First-principles data

[r²SCAN] Ir8 Ru1(110) slab (I4/mmm), 5.7 Å film: avg. NN distance r_NN = 2.634 Å, slab thickness between the outermost nuclei = 3.650 Å, smallest interatomic separation = 2.623 Å
[r2SCAN+rVV10] Te2 W1 (P-6m2), two-dimensional crystal, 2 layers: avg. NN distance r_NN = 2.722 Å, geometric thickness (center to center of the outermost atoms) = 10.71 Å, average interlayer spacing = 7.112 Å
[r²SCAN] Hf1 P6 Y5(010) slab (C2/m), 11.7 Å film: avg. NN distance r_NN = 2.708 Å, slab thickness between the outermost nuclei = 9.857 Å, smallest interatomic separation = 2.638 Å
[r²SCAN] ScZrP2 (R-3m), (11-20) surface, 5.5 Å film: avg. NN distance r_NN = 2.575 Å, slab thickness between the outermost nuclei = 3.929 Å, smallest interatomic separation = 2.514 Å
[r²SCAN] Au1 Mg4 Pd5(110) slab (P4/mmm), 9.1 Å film: avg. NN distance r_NN = 2.672 Å, slab thickness between the outermost nuclei = 7.452 Å, smallest interatomic separation = 2.626 Å
[r²SCAN] Al5 Co4 V1(110) slab (P4/mmm), 4.0 Å film: avg. NN distance r_NN = 2.429 Å, slab thickness between the outermost nuclei = 2.082 Å, smallest interatomic separation = 2.411 Å
[r²SCAN] Ag1 Sc4 Zn1(110) slab (P4/mmm), 6.9 Å film: avg. NN distance r_NN = 2.840 Å, slab thickness between the outermost nuclei = 4.480 Å, smallest interatomic separation = 2.785 Å
[HSE] Ba1 Mn1 O6 W1(11-20) slab (P312), 5.1 Å film: avg. NN distance r_NN = 1.887 Å, slab thickness between the outermost nuclei = 6.634 Å, smallest interatomic separation = 1.691 Å
[r²SCAN] Cu1 K4 Rb1 Sb2(11-20) slab (R-3m), 11.8 Å film: avg. NN distance r_NN = 3.086 Å, slab thickness between the outermost nuclei = 9.789 Å, smallest interatomic separation = 2.476 Å
[r²SCAN] AuZn2Ga (P4/mmm), (110) surface, 4.9 Å film: avg. NN distance r_NN = 2.574 Å, slab thickness between the outermost nuclei = 2.733 Å, smallest interatomic separation = 2.555 Å
[HSE] Ag1 La1 O1 Se1(100) slab (P4/nmm), 8.2 Å film: avg. NN distance r_NN = 2.449 Å, slab thickness between the outermost nuclei = 6.253 Å, smallest interatomic separation = 2.209 Å
[GGA-PBEsol] Ti4IrCu, (110) film, about 8 Å thick, with Li for the outermost Cu: avg. NN distance r_NN = 2.612 Å, geometric thickness (center to center of the outermost atoms) = 8.631 Å, nearest-neighbour distance from a substitution site to the rest of the slab = 2.947 Å
[GGA-PBEsol] Ag1 Br1, (110) thin film, about 14 Å thick, with Rb for the outermost Ag: avg. NN distance r_NN = 2.842 Å, geometric thickness (center to center of the outermost atoms) = 13.42 Å, nearest-neighbour distance from a substitution site to the rest of the slab = 2.929 Å
[r²SCAN] Ag5 Sn1(100) slab (Cmmm), 8.4 Å film: avg. NN distance r_NN = 2.867 Å, slab thickness between the outermost nuclei = 6.634 Å, smallest interatomic separation = 2.822 Å
[HSE] Br1 Li1 O2 Po1(001) slab (P2_1/m), 14.4 Å film: avg. NN distance r_NN = 2.140 Å, slab thickness between the outermost nuclei = 13.03 Å, smallest interatomic separation = 1.888 Å
[r²SCAN] HfW2TiO8 (Immm), (001) surface, 6.9 Å film: avg. NN distance r_NN = 1.943 Å, slab thickness between the outermost nuclei = 6.930 Å, smallest interatomic separation = 1.850 Å